{"compound": "SrNi2Zn3", "space_group": "Cmcm", "method": "r2SCAN meta-GGA", "unit-cell parameter a [Å]": 9.990, "cell parameter along the b axis [Å]": 7.924, "cell length c [Å]": 5.135, "density [g/cm³]": 6.555, "mean nearest-neighbour distance [Å]": 2.546, "mean Sr–neighbor distance (21 nearest neighbors) [Å]": 3.441}
{"compound": "ordered RbCl0.2I0.8", "space_group": "Immm", "method": "DFT (PBEsol)", "remark": "without LO-TO splitting", "highest Γ-point phonon frequency [cm⁻¹]": 115}